{"compound": "Li2AgAsS4", "space_group": "I-42m, no. 121", "method": "GGA-PBEsol", "cell volume per atom [A^3/atom]": 20}
{"compound": "Mg2TaPt3(101) slab", "space_group": "P4/mmm, no. 123", "system": "11.1 Å film", "method": "r²SCAN", "WF [eV]": 4.2}
{"compound": "Ba3MnSb2O6", "space_group": "P-3m1", "system": "(10-10) surface, 10.0 Å film", "method": "r²SCAN", "largest atomic spin magnetic moment [μB]": 4.077}
{"compound": "Y3Ni2Zn", "space_group": "P4/mmm, no. 123", "method": "GGA-PBEsol", "elastic stiffness constant C33 [GPa]": 116.8, "elastic stiffness constant C44 [GPa]": 35.32, "Hill-averaged Poisson ratio": 0.320, "polycrystalline longitudinal sound velocity [km/s]": 4.495, "isotropic aggregate VS [km/s]": 2.311, "Debye temperature ΘD from the average sound velocity [K]": 285.9}
{"compound": "cubic dizirconium carbide(001) slab", "space_group": "Fd-3m, no. 227", "system": "9.3 Å film", "method": "GGA-PBEsol", "WF [eV]": 3.5}
{"compound": "SrMg6Al2", "space_group": "P4/mmm, no. 123", "system": "K substitutional on Sr (K_Sr), 1 in 4", "method": "MACE-MPA-0 (machine-learned potential)", "substitution energy E_sub [eV]": 1.4}
{"compound": "MgYRh", "space_group": "Pnma, no. 62", "system": "Al substitutional on Mg (Al_Mg), 1 in 8", "method": "MACE-MPA-0 (machine-learned potential)", "substitution energy E_sub [eV]": -0.7}
{"compound": "SrMgZnF6", "space_group": "P312", "method": "GGA-PBEsol", "static k value": 7}
{"compound": "NbW3Rh4Ni8", "space_group": "I4/mmm, no. 139", "method": "WC", "remark": "doubtful: it includes the strain energy of another functional's geometry", "mixing energy relative to WRhNi2 and NbRhNi2 in the P4/mmm structure [meV per atom]": 2.886}
{"compound": "InGa3Se3S", "system": "Zn substitutional on Ga (Zn_Ga) (next to 1 In, 1 S and 2 Se) in a sheet, 1 in 12", "method": "GGA-PBEsol", "remark": "doubtful", "VBM depth below vacuum [eV]": 5.6}
{"compound": "Y3Ag3Si2Ge", "space_group": "P-62m", "system": "(10-10) surface, 6.0 Å film", "method": "MS-PBEl", "N(E) within ~0.2 eV of EF [states/eV per atom]": 0.382}
{"compound": "baddeleyite-type scandium oxide fluoride(010) slab", "system": "7.7 Å film", "method": "r²SCAN", "mean nearest-neighbor separation [Å]": 2.006, "separation of the film's two opposite outermost atomic planes [Å]": 6.719, "shortest interatomic contact [Å]": 1.873}
{"compound": "Ba3In2Sn3", "space_group": "Cmcm, no. 63", "system": "Cd substitutional on Sn (Cd_Sn) (9-fold site), 16.7% Cd", "method": "GGA-PBEsol", "N(E) within ~0.4 eV of EF [states/eV per atom]": 0.474}
{"compound": "Sr3YIr8", "space_group": "Cm, no. 8", "system": "neutral He interstitial defect (He_i), 36-atom cell, from the pure elements", "method": "GGA-PBEsol", "ΔEf [eV]": 2.5}
{"compound": "Hf2ZrTiTe8", "system": "neutral vacancy on the Te sublattice (V_Te) (next to 2 Hf and 1 Ti) in a sheet, 36-atom cell", "method": "r²SCAN", "height difference Δz between the highest and lowest atoms [Å]": 3.723, "mean radial shift ⟨Δr⟩ of the defect's first neighbours (negative if inward) [Å]": 0.387, "maximum host-atom displacement [Å]": 0.437}
{"compound": "V5FeC2", "space_group": "Pmn21, no. 31", "method": "GGA-PBEsol", "ΔHf [eV/atom]": -0.3}
{"compound": "ScTi3In3(0001) slab", "space_group": "P63/m, no. 176", "system": "9.4 Å film", "method": "HISS", "calculated band-gap energy [eV]": 0.0}
{"compound": "Co3RhSb8", "space_group": "P1", "method": "GGA-PBEsol", "N(E) within ~0.4 eV of EF [states/eV per atom]": 0.265, "mixing energy relative to RhSb2 and CoSb2 in the P21/c structure [meV per atom]": 6.912}
{"compound": "LaAu6", "space_group": "C2/c, no. 15", "system": "neutral vacancy on the La sublattice (V_La), 28-atom cell", "method": "r2SCAN+SOC", "N(E) within ~0.4 eV of EF [states/eV per atom]": 0.349}
{"compound": "AuAg(10-11) slab", "space_group": "P-3m1, no. 164", "system": "9.6 Å film", "method": "HSE", "remark": "doubtful", "WF [eV]": 4.7}
{"compound": "PdP2S6", "space_group": "C2", "method": "DFT-LDA", "remark": "doubtful: it includes the strain energy of another functional's geometry", "ΔHf [eV/atom]": -0.3}
{"compound": "Fe3Ni", "space_group": "I4/mmm, no. 139", "method": "GGA-PBEsol", "N(E) within ~0.4 eV of EF [states/eV per atom]": 1.363, "spin polarisation near the Fermi level [%]": -6.24, "largest atomic spin magnetic moment [μB]": 2.452}
{"compound": "Ag2GeSTe2(100) slab", "space_group": "Cmc21, no. 36", "system": "19.5 Å film", "method": "r²SCAN", "VBM depth below vacuum [eV]": 5.1}
{"compound": "LaMoN2", "space_group": "P4/mmm, no. 123", "method": "HSE", "bulk modulus B [GPa]": 199}